DFT results

ZrNb₅C₄ (C2/m) by LDA -> E_form -0.60 eV per atom